Simulation summary

LAK on r2SCAN geometries run on α-Ga2O3 (R-3c) with Zr on 6.25% of the Ga sites (2.6×10²¹ cm⁻³), periodic array of neutral dopants, at the undoped r2SCAN lattice, no spin-orbit coupling (remark: not checked against measurements; one dopant per cell can't show mixed charge states; dopant states pin the Fermi level, so the carrier count is an estimate) finished: no. of mobile electrons per dopant atom = 0.85